Simulation summary

Calculations on LaWN3 [R3c] with r2SCAN yield a heat of formation of -1.22 eV atom⁻¹.
Calculations on Ca₃NdNi₄ [R3̄m] with r2SCAN yield a heat of formation of -0.16 eV atom⁻¹.
Calculations on CaMg2Bi2 [P-3m1] with r²SCAN+rVV10 yield a heat of formation of -0.70 eV atom⁻¹.
Calculations on K₂ZrO₃ [Cmcm] with r²SCAN+rVV10 yield a heat of formation of -2.72 eV atom⁻¹.
With r²SCAN+rVV10, we obtain for CuInSeS [I212121] a heat of formation of -0.58 eV atom⁻¹.
Calculations on Zr₄Al₃C₆ [R3m] with PBE yield a heat of formation of -0.58 eV atom⁻¹.
Calculations on BiCuTe₂ [P3m1] with r²SCAN+rVV10 yield a heat of formation of -0.15 eV atom⁻¹. In experiments on BiCuTe2 (phase not stated), the formation enthalpy is -61.3 kJ/mol (298 K, EMF).
Calculations on Sr2FeSnO6 [P4/mmm] with r²SCAN+U yield a heat of formation of -2.36 eV atom⁻¹.